Computed values

With PBE0, we obtain for monoclinic Pb2YTaS6 (C2/m, monoclinic) a calculated band gap of 2.10 eV.
With PET-OMat-S (machine-learned potential), we obtain for WO3 (P4/nmm) (remark: doubtful; without LO-TO splitting) a highest Γ-point phonon frequency of 983 cm-1.
Calculations on Mg4As2Se (P4/mmm) with DFT (LDA) (remark: without LO-TO splitting) yield a highest Γ-point phonon frequency of 278 cm-1.
With DFT-PBEsol, we obtain for monoclinic Li2GaBO4 (C2/m, monoclinic) a V/N of 10.1 A^3/atom.